Calculated properties

stannite ZnAg2GeS4
functional: DFT (r2SCAN)
electronic permittivity by r2SCAN: 6.58

orthorhombic SrSiO3 (#19)
functional: DFT (r2SCAN)
electronic permittivity by r2SCAN: 2.75

trigonal SnP2Se6 (#163)
functional: DFT (r2SCAN)
electronic permittivity by r2SCAN: 8.18

tetragonal AgBaTeCl (#129)
functional: DFT (r2SCAN)
electronic permittivity by r2SCAN: 6.02